Within harmonic transition-state theory on rev-vdW-DF2, *SiH3Cl → *SiH3 + *Cl over Mo(111) (remark: this method missed its lab check on barriers; it probably has a faster way to split) is found to have a log₁₀ of the forward rate constant kf (s⁻¹) at 200 °C of 12.2, a log₁₀ of the forward rate constant kf (s⁻¹) at 300 °C of 12.2, a log₁₀ of the forward rate constant kf (s⁻¹) at 400 °C of 12.3, a log10 of the reverse reaction rate per site in s⁻¹ at unit coverages and 300 °C of -5.2 and a log10 of the reaction probability per incident gas molecule at 300 °C of 0.0.
an O vacancy in amorphous InGaZnO4 (cooled at 3 K/ps) (168-atom sample no. 8) was studied in DFT-HSE06 (remark: a learned potential made the glass; not checked against measurements; corrected for the glass's own relaxation), where its percolation barrier for migration, referenced to the deepest site, charge +2 equals 1.76 eV.
Within ωB97M-V//ωB97X-D3(BJ), dissociative electron attachment to gas-phase B2Br4 yielding Br⁻ and BBr2BBr (parent molecule: diboron tetrabromide) (remark: not checked against measurements) is found to have a thermodynamic threshold energy at 0 K of 0.59 eV.
H loss from cyclo[C(CHCH)CH(O)CHCHCHCH]* to the surface, giving cyclo[C(CHC)CH(O)CHCHCHCH]* + H*, on Ru(10-15) was studied in harmonic transition-state theory on r2SCAN+rVV10//rev-vdW-DF2 (remark: the same calculation in rev-vdW-DF2 missed its lab check on barriers), where its log₁₀ of the forward rate constant kf (s⁻¹) at 200 °C equals 13.0, its log₁₀ of the forward rate constant kf (s⁻¹) at 300 °C equals 13.1, its log₁₀ of the forward rate constant kf (s⁻¹) at 400 °C equals 13.1 and its log10 of the reverse reaction rate per site in s⁻¹ at unit coverages and 300 °C equals 5.1.
Within LAK on r2SCAN geometries, a Ga atom (bonded to 4 O; 2.62 Å from the defect) at interstitial H (charge -1; as a hydroxyl; nearest metals Zn at 2.3 Å, Zn at 2.4 Å, Ga at 2.6 Å, Ga at 2.6 Å and Ga at 2.9 Å) in amorphous Ga-Zn mixed oxide with a molar Ga-to-Zn ratio of 1:2 (remark: such values missed their lab check; a learned potential made the glass; metals trap two of the electrons, and in HSE06 such forms are almost never as stable as charge +1) is found to have a quadrupole interaction constant C_Q of the ⁷¹Ga nucleus of -10.0 MHz.
fcc gold bicrystal with a Σ3 [1-10] asymmetric tilt boundary joining (771) and (113) planes was studied in RPBE (remark: not checked against measurements), where its ideal work of separation equals 1.09 J/m².
Ti(CH3CH(CH2)CH3)Cl3* → Ti(CH3C(CH2)CH3)Cl3* + H* on the Al-terminated Al3Ti(110) surface was studied in RPBE//rev-vdW-DF2 (remark: further bonds break past the saddle), where its activation barrier relative to the adsorbed reactant equals 0.74 eV.
Within PBEsol on r2SCAN geometries, migration of the niobium vacancy in Nb [Im-3m] (host-atom diffusion) is found to have an intrinsic diffusion activation energy (equilibrium vacancies) of 3.43 eV.
Within DFT (LDA), w-Al0.67Sc0.33N with 18.8% Ge and 6.25% compensating vacancies on the cation sublattice (zero external stress, single Al20Sc16Ge9N48 SQS cell, concerted ferroelectric switching via layered hexagonal geometry) (remark: not checked against measurements) is found to have a polarization reversal barrier of 85.9 meV per formula unit, an energy difference between the reversed and initial states at fixed dopant positions of 10.1 meV per formula unit and a Ps = ΔP/2 along the c axis of 101.8 μC/cm2.
antipolar orthorhombic (Pbca) ZrO2 with Ti on 6.25% of the cation sites (clamped to the polar phase's (111) plane at -2% biaxial strain, in its own lowest orientation, one quasi-random Zr30Ti2O64 cell) was studied in DFT-PBEsol (remark: not checked against measurements), where its shortest lattice parameter of the pseudocubic cell equals 4.972 angstrom, its intermediate pseudo-cubic cell parameter equals 5.024 angstrom and its longest cell edge in the pseudocubic setting equals 5.198 angstrom.
the elementary step Al(CH3CH(CH2)CH3)I* → I* + Al(CH3CH(CH2)CH3)* on the Al/Sc termination of Al3Sc(111) was studied in RPBE//rev-vdW-DF2, where its activation barrier relative to the adsorbed reactant equals 0.10 eV.
A full inhibitor layer of N,N-dimethylaniline (bound by PhNMe2 → C8H10N* + ½ H2) on bare W(110) (1.48 nm² cell, 2.0 molecules per nm²) was studied in optB88-vdW//r2SCAN+rVV10 (remark: r2SCAN+rVV10 missed its lab check on layers' densities and losses), where its average reaction energy per molecule equals -2.39 eV and its re-adsorption reaction energy of the least strongly bound molecule equals -1.96 eV.